We ran PBE+D3(BJ) on Bi1 In1 S1 Te2 (R3m) and found that its calculated band gap is 0.00 eV.

When Ga1 N2 Y1 (I4₁/amd) is calculated with PBE, the orientationally averaged effective hole mass (harmonic average) is 0.532 mₑ.